DFT results

Task: estimate the r2SCAN+rVV10 result for the band of the Si-O stretch of OH bonded to Si (mixed with the bend of OH bonded to Si; motion of the slab's own bonds; the lower in wavenumber of 2 such; one mode per cell) at the reacting site after the step O-H* + Hf(MeCp)2Me(OMe) → O-Hf(MeCp)2Me* + MeOH on α-cristobalite SiO2(101) with 4.9 single silanols per nm² (1.6 nm² cell) (remark: the product may have lower forms).
Answer: mean length of the stretching bonds 1.621 Å, Cartesian force constant between the bond's two atoms (along the bond) 27.3 eV/Å² and share of the named motion in the band 49 %